Calculated properties

PBEsol run on orthorhombic KBa2AsO5 (space group No. 71) finished: effective mass of electrons = 0.53 m₀
mBEEF run on trigonal ZrSn2SSe5 (space group No. 156) finished: effective mass of electrons = 0.48 m₀